DFT results

PBEsol ΔSCF on r2SCAN+rVV10 geometries run on W(110)-(2×1)-O (θ = 1/2, 3-fold hollow sites), surface W atom (bonded to O and 10 W, and to S of the adsorbate; 1.1 Å below the adsorbate-free surface's top heavy atom) beside reacted EtSH (split into C2H5S (on W) and H (on W)), coverage 0.88 × 10¹⁴ cm⁻² (remark: its lab check passed, but had no case like this; other products may be lower) finished: W 4f7/2 BE (vs. E_F, one-point calibration to experiment) = 31.55 eV, W 4f7/2 core-level shift with respect to the substrate line = 0.16 eV